{"compound": "wurtzite-stannite Cu2HgSiS4", "system": "point defect C_{S} (site 1 of 3), 1 in 16", "method": "r2SCAN", "cell length a [Å]": 7.415, "length of lattice vector b [Å]": 6.454, "unit-cell parameter c [Å]": 6.288, "avg. dopant–NN distance (4 neighbors) [Å]": 1.952, "relative change in volume per atom [%]": -2.112}